Q: What does r²SCAN give for a monoclinic Zr3AsTe3(001) slab in P21/m (remark: on (001), next to Zr, at a higher saddle than the lowest, with the bond at 1.31 Å)?
A: The transition-state energy E_TS for dissociative adsorption of H2 (r²SCAN) is 1.38 eV.